Compound	Symmetry	Method	Formation energy [eV per atom]	experiment
monoclinic K<sub>2</sub>Pd<sub>2</sub>In	P2<sub>1</sub>/m	r2SCAN	-0.3	-
K3V3O6(AsO4)2	P31m	r2SCAN	-2.2	-
tetragonal Tl<sub>4</sub>SnSe<sub>3</sub>	I4/mcm	r2SCAN+rVV10	-0.4	-
orthorhombic Ti<sub>2</sub>SnSb<sub>3</sub>	Fmm2	r2SCAN	-0.4	-
trigonal Li<sub>7</sub>PS<sub>2</sub>	P3m1	PBE	-1.1	-
monoclinic La<sub>2</sub>ZnGeN<sub>4</sub>	P2<sub>1</sub>/m	r2SCAN	-1.0	-
orthorhombic La<sub>2</sub>NiOsSi<sub>6</sub>	Amm2	PBEsol	-0.7	-
monoclinic LaH<sub>2</sub>Se<sub>2</sub>Cl	P2<sub>1</sub>/m	r2SCAN	-1.3	-
monoclinic Li<sub>2</sub>Si<sub>6</sub>O<sub>13</sub>	Cc	r2SCAN+rVV10	-2.9	-
tetragonal LuNiCdIn<sub>4</sub>	P4/mmm	r2SCAN	-0.3	-
orthorhombic NaAuTe	Cmme	r2SCAN	-0.6	-
orthorhombic K<sub>2</sub>MgSe<sub>2</sub>	Ibam	r2SCAN+rVV10	-1.5	-
orthorhombic CoNiBe<sub>2</sub>	Pmc2<sub>1</sub>	r2SCAN	-0.2	-
tetragonal RbAg<sub>2</sub>TaS<sub>4</sub>	I-42m	r2SCAN+rVV10	-0.8	-
tetragonal Ag<sub>2</sub>GaAl<sub>2</sub>	I4/mmm	r2SCAN+rVV10	0.0	-
rutile PtO2	P42/mnm	rev-vdW-DF2	-0.6	PtO2 (phase not stated): formation enthalpy -133.3 kJ/mol
hexagonal NaCaP	P-62m	r2SCAN+rVV10	-0.9	-
rhombohedral RbTaO<sub>3</sub>	R3m	r2SCAN	-2.8	-
hexagonal Li<sub>3</sub>Sr<sub>2</sub>Al	P6<sub>3</sub>/mmc	PBE	-0.1	-
LiWO3(OH)·H2O	P21	r2SCAN+rVV10	-1.8	-
tetragonal CuInGe<sub>2</sub>P<sub>4</sub>	I-4	HSE06	-0.2	-
orthorhombic CaMgSi	Pnma	PBEsol	-0.5	-
monoclinic LaTaON<sub>2</sub>	Cc	r2SCAN	-2.2	-
orthorhombic HfSnO<sub>4</sub>	P2<sub>1</sub>2<sub>1</sub>2	r2SCAN	-2.8	-